compound; space group; system; theory; result; experimental value
Au; Fm-3m; -; PBEsol; "electron-phonon coupling constant λ 0.165; electron mean free path (EMFP) at room temperature 36.16 nm"; electron–phonon coupling constant = 0.13 (femtosecond pump-probe reflectivity)
La3ScN; Pm-3m; -; PBEsol; B0 61 GPa; -
Co2IrTa; P4/mmm, #123; -; PBE; "density of states N(E) averaged over approximately EF ± 0.2 eV 0.811 states/eV per atom; mean Fermi velocity ⟨vF⟩ 3.038 10⁵ m/s"; -
PbSb2O6; P-31m, #162; at 3 GPa; HSE06; calculated smallest valence-to-conduction band gap at the same k-point 3.522 eV; -